compound; space group; case; functional; remark; result
gas-phase reaction Nb(OEt)5 → Nb(OEt)4 + OEt; -; -; a collision-limit estimate on PBE0-D3(BJ); not checked against measurements; "upper limit of log10 k∞ (k∞ in s⁻¹) at 200 °C -18.2; upper limit of log10 k∞ (k∞ in s⁻¹) at 300 °C -11.4; upper limit of log10 k∞ (k∞ in s⁻¹) at 400 °C -6.6"
F on O's site in amorphous In-Ga-Zn oxide (In:Ga:Zn = 1:3:6); -; at an O site originally bonded to Ga at 1.87 Å, Ga at 1.92 Å, Zn at 2.02 Å, In at 2.42 Å, Fermi level at the conduction band minimum, against ½F2 and ½O2; HISS; "a learned potential made the glass; not checked against measurements; one site in one model; may include the glass's own relaxation; the ion has left its site, so it's more like an interstitial near a neutral vacancy"; E_f (q = -1) 0.33 eV
gaseous GeF3(NH2); -; name: aminotrifluorogermane; B2GP-PLYP-D3(BJ)//ωB97X-D3(BJ); not checked against measurements; "vertical ionisation energy (VIE) 11.71 eV; adiabatic ionisation energy 10.74 eV; adiabatic EA 0.68 eV; vertical detachment energy (VDE) of the anion 3.12 eV"
thermal ALD of Ru on Ru(0001) from Ru(EtCp)(dmpd), then O2, then H2; -; doses: 10 Pa for 2 s then 100 Pa for 10 s then 100 Pa for 10 s, with 5 s purges, dmpd: 2,4-dimethylpentadienyl; a mean-field microkinetic model on r²SCAN+rVV10//rev-vdW-DF2 (worse than guessing on published processes); "this model missed its lab check; the model has no sink for the precursor's carbon, so any that stays limits growth; no growth of Ru; that may be false, as this functional puts deposition too far uphill"; net growth per cycle (GPC) of Ru at 200 °C 0.023 atoms/nm²
the reaction Ni(CH2CHCH2)(Cp)* + H* → Ni(Cp)* + CH3CHCH2* on Al/Ni-terminated NiAl(110); -; -; harmonic transition-state theory on r²SCAN+rVV10//rev-vdW-DF2; "the same calculation in rev-vdW-DF2 missed its lab check on barriers; the path may rise further; only an estimate, as no saddle converged"; "log10(kf/s⁻¹) at 200 °C, per site at unit coverages 3.2; log10(kf/s⁻¹) at 300 °C, per site at unit coverages 4.7; log10(kf/s⁻¹) at 400 °C, per site at unit coverages 5.7; common logarithm of the rate constant of the back reaction in s⁻¹ per site, at 300 °C and unit coverages -7.6"
cubic O3Y2; No. 206; migration of the sodium interstitial, path: the lowest for long-range travel, charge +1; r²SCAN; "a rival form or path lies close; not checked against measurements"; "lowest eigenvalue of the saddle-point elastic dipole tensor relative to the orientation-averaged ground state (positive for lattice expansion) -3.2 eV; ΔP2 (ΔP1 ≤ ΔP2 ≤ ΔP3), principal values of the saddle-point elastic dipole minus the orientation-averaged ground-state dipole, positive = expansive 6.3 eV; max. principal value of the migration dipole tensor, transition state minus orientational average of the ground state (> 0 for expansion) 7.2 eV"
gaseous Al(CF3)Cl2⁻; -; doublet, anion of: dichloro(trifluoromethyl)aluminium; ωB97X-D3(BJ); -; "Al-C internuclear distance 2.068 Å; r(Al-Cl) (center to ligand) 2.184 Å; θ_C-Al-Cl 105 deg; angle Cl-Al-Cl 109 deg"
densified a-SiO2; -; one NH3 molecule, site of lowest insertion energy in one supercell, nearest atom of the unperturbed glass 1.84 Å from its center, tightest contact H–O 1.84 Å; r²SCAN+rVV10; "not checked against measurements; the glass is a bond-switching model"; "incorporation energy relative to the isolated gas species (negative if bound) -0.63 eV; ZPE term in the dissolution energy 0.18 eV"